DFT results

Compound; Symmetry; Functional; Energy of formation [eV/atom]
RbSr4Sb2I3; R-3m, #166; DFT-r2SCAN; -1.61
Ba2TeF2; I4/mmm, #139; r2SCAN+rVV10; -3.40